{"formula": "Cu2GaCl6", "sg": "P-1", "xc": "r2SCAN+rVV10", "E_above_hull [meV per atom]": 20, "atomization energy per atom [eV/atom]": 3.15, "crystal density [g/cm3]": 3.13}